DFT (r2SCAN) gives CsYP2O7 (010) (P21/c, No. 14) (outermost layer O, subsurface O, O and O) an energy of occupied surface states above the valence band maximum of 0.72 eV, an offset of the empty surface band minimum below the bulk CBM of 0.74 eV and a mean tensile surface stress (τ_11 + τ_22)/2 of 0.2 N/m. r2SCAN+U predicts that the (100) surface of MnSc2O4 (Fd-3m) (ending in half a plane of Mn over 2 O) has an energy of occupied surface states above the valence band maximum of 0.51 eV, an offset of the empty surface band minimum below the bulk CBM of 0.55 eV and a mean tensile surface stress (τ_11 + τ_22)/2 of -0.6 N/m. DFT (r2SCAN) predicts that Al2GeO5 (010) (Cmcm, No. 63) (outermost layer 2 O, subsurface 2 Al) has an energy of occupied surface states above the valence band maximum of 0.52 eV, an offset of the empty surface band minimum below the bulk CBM of 0.43 eV and a mean tensile surface stress (τ_11 + τ_22)/2 of 1.8 N/m. r2SCAN+U predicts that åkermanite-type Sr2CoSi2O7 (110) (outermost layer half a plane of Co, subsurface 2 O) has an energy of occupied surface states above the valence band maximum of 0.15 eV, an offset of the empty surface band minimum below the bulk CBM of 0.50 eV and a mean tensile surface stress (τ_11 + τ_22)/2 of 0.8 N/m. r2SCAN+rVV10 gives the (010) surface of Sr2GeSe2S2 (Ama2) (ending in S over 2 Se, Ge, Sr, S and 2 Sr) an energy of occupied surface states above the valence band maximum of 1.59 eV and a mean tensile surface stress (τ_11 + τ_22)/2 of 0.4 N/m. DFT (r2SCAN) predicts that YP3O9 (10-1) (P21/m, No. 11) (outermost layer 2 O, subsurface 2 O (out of P2O2), O, 2 P (out of P2O2), PO, 2 O and 2 O) has an energy of occupied surface states above the valence band maximum of 2.17 eV, an offset of the empty surface band minimum below the bulk CBM of 1.66 eV and a mean tensile surface stress (τ_11 + τ_22)/2 of 0.1 N/m. DFT (r2SCAN) predicts that SrSeO3 (010) (P21/m, No. 11) (outermost layer O, subsurface SrSeO) has an energy of occupied surface states above the valence band maximum of 0.16 eV and a mean tensile surface stress (τ_11 + τ_22)/2 of -0.6 N/m. r2SCAN+U predicts that Co(VO)2(PO4)2 (001) (P21/c, No. 14) (outermost layer O (out of O2P), subsurface O, V, O, OP (out of O2P) and O) has an energy of occupied surface states above the valence band maximum of 0.88 eV and a mean tensile surface stress (τ_11 + τ_22)/2 of 1.1 N/m. DFT (r2SCAN) gives La3YO6 (111) (Ia-3, No. 206) (outermost layer 3 O, subsurface 3 O and 3 O) an energy of occupied surface states above the valence band maximum of 0.33 eV and a mean tensile surface stress (τ_11 + τ_22)/2 of 0.4 N/m. DFT (r2SCAN) predicts that the (010) surface of KLi2BO3 (Pnma) (ending in Li over O) has an energy of occupied surface states above the valence band maximum of 0.11 eV and a mean tensile surface stress (τ_11 + τ_22)/2 of 0.0 N/m. r2SCAN+rVV10 gives Sr3P4 (010) (Fdd2, No. 43) (outermost layer SrP, subsurface SrP2) an energy of occupied surface states above the valence band maximum of 0.12 eV and a mean tensile surface stress (τ_11 + τ_22)/2 of 0.9 N/m. DFT (r2SCAN) gives KSmF4 (101) (Pnma, No. 62) (outermost layer F, subsurface half a plane of F, K, half a plane of F and Sm) (remark: 4f levels left out) an energy of occupied surface states above the valence band maximum of 0.26 eV, an offset of the empty surface band minimum below the bulk CBM of 1.20 eV and a mean tensile surface stress (τ_11 + τ_22)/2 of 0.9 N/m. DFT (r2SCAN) predicts that beta-ZrMo2O8 (001) (outermost layer O, subsurface O and O) has an energy of occupied surface states above the valence band maximum of 0.15 eV and a mean tensile surface stress (τ_11 + τ_22)/2 of 2.2 N/m. r2SCAN+rVV10 gives the (101) surface of MgGa2SnAs4 (I-42m) (ending in half a plane of Mg over As) an energy of occupied surface states above the valence band maximum of 0.48 eV and a mean tensile surface stress (τ_11 + τ_22)/2 of 0.3 N/m. r2SCAN+rVV10 predicts that Ba3S4I2 (001) (C2/c, No. 15) (outermost layer half a plane of S, subsurface I, S, 3 Ba, S, I and 2 S) has an energy of occupied surface states above the valence band maximum of 0.47 eV and a mean tensile surface stress (τ_11 + τ_22)/2 of 0.5 N/m. DFT (r2SCAN) predicts that ZnAl2S4 (111) (Fd-3m, No. 227) (outermost layer half a plane of Al, subsurface S) has an energy of occupied surface states above the valence band maximum of 1.61 eV and a mean tensile surface stress (τ_11 + τ_22)/2 of -3.7 N/m. DFT (r2SCAN) predicts that scheelite GdNbO4 (001) (outermost layer 2 O, subsurface GdNb) has an energy of occupied surface states above the valence band maximum of 0.21 eV and a mean tensile surface stress (τ_11 + τ_22)/2 of 1.6 N/m. DFT (r2SCAN) gives ordered Ba0.8Sr0.2F2 (121) (I4/m, No. 87) (outermost layer F, subsurface 4 F) an energy of occupied surface states above the valence band maximum of 0.27 eV and a mean tensile surface stress (τ_11 + τ_22)/2 of 0.8 N/m. DFT (r2SCAN) predicts that NZP-type BaZr4(PO4)6 (01-12) (outermost layer P, subsurface O) has an energy of occupied surface states above the valence band maximum of 0.21 eV, an offset of the empty surface band minimum below the bulk CBM of 0.27 eV and a mean tensile surface stress (τ_11 + τ_22)/2 of 1.3 N/m. DFT (r2SCAN) gives Sr2V2O7 (100) (P-1, No. 2) (outermost layer O, subsurface O and O) an energy of occupied surface states above the valence band maximum of 0.15 eV and a mean tensile surface stress (τ_11 + τ_22)/2 of 0.9 N/m. DFT (r2SCAN) predicts that the (201) surface of brannerite-type ZnV2O6 (C2/m) (ending in O over O) has an energy of occupied surface states above the valence band maximum of 0.17 eV and a mean tensile surface stress (τ_11 + τ_22)/2 of 0.8 N/m. DFT (r2SCAN) gives orthorhombic perovskite YbCrO3 (100) (outermost layer 2 O, subsurface Yb) an energy of occupied surface states above the valence band maximum of 0.14 eV and a mean tensile surface stress (τ_11 + τ_22)/2 of 0.3 N/m. DFT (r2SCAN) gives the (10-10) surface of BaBPO5 (P3121) (ending in half a plane of O over half a plane of O and BaP) an energy of occupied surface states above the valence band maximum of 0.45 eV, an offset of the empty surface band minimum below the bulk CBM of 0.38 eV and a mean tensile surface stress (τ_11 + τ_22)/2 of 1.0 N/m. DFT (r2SCAN) gives the (01-12) surface of BaCa2V2O8 (R-3) (ending in O over Ca, O and V) an energy of occupied surface states above the valence band maximum of 0.56 eV and a mean tensile surface stress (τ_11 + τ_22)/2 of 0.1 N/m.